formula	symmetry	functional	G [GPa]	tensile modulus [GPa]
Cu5S2Cl3	C2	r²SCAN	15	41
ThPa3C4	Cmmm	GGA-PBEsol	82	212
PtSnO4	Cmmm	r²SCAN	75	202
Hf2Nb2Te	P4/nmm	r2SCAN+rVV10	39	97
Pt2Sn2SeS	P21	r²SCAN	64	163
K3Ba2N	P-3m1	r²SCAN	3	7
(NH4)2K10NaZn6RhF28	P1	r2SCAN+rVV10	25	66
CeV4O12	P4/nbm	r²SCAN	24	53
KGeTaO5	Pna21	r²SCAN	47	115
RhGa8	I4/mcm	r²SCAN	32	86
Pd3SnO8	P2/m	r²SCAN	59	152
La3ZnN2	P63/mmc	r²SCAN	33	85
VMn7Co4Zn2Ga2	P-42m	r²SCAN	72	177
InPbBi	P63mc	r2SCAN+rVV10	11	30
Mg5Ag2Sb4	I-42m	r²SCAN	20	53
V7SbO20	P4/n	r2SCAN+rVV10	42	99
LiAg2O3	Pmmn	r²SCAN	32	86
Na4Li8Sn3Sb	R3m	r²SCAN	19	46
TaNbC2	P4/mmm	r²SCAN	224	547
Th2Ta2ON4S2	I4/mmm	r²SCAN	68	179
AlF3	Cmcm	r²SCAN	67	140
PdAu3Be4	Im-3m	r²SCAN	56	152
NaNbSiO5	P21/c	r²SCAN	54	136
Ta5Se8	Pmma	r2SCAN+rVV10	61	150
NiWB2O7	P1	r2SCAN+U	128	321
CuBe2	Fd-3m	r²SCAN	141	320
MgZrTe2	P63/mmc	r2SCAN+rVV10	47	116
Cu5Al9TiS20	Cm	r²SCAN	37	97
Sn4As	R-3m	r²SCAN	27	68
FeIrSb5Te	C2/m	r²SCAN	67	164
β-In2Se3	R-3m	r2SCAN+rVV10	21	53
Fe5CoB2	Amm2	r²SCAN	126	315